First-principles data

Ca3Zn2Al7 [R-3m] by r²SCAN → theoretical E_g 0.00 eV
Na2MgSn2Se6 [C2/m] by HSE → theoretical E_g 1.61 eV
K2CuPu3O12 [C2/m] by HSE → theoretical E_g 2.29 eV
MgRh2Ge2 [I4/mmm] by HSE → theoretical E_g 0.00 eV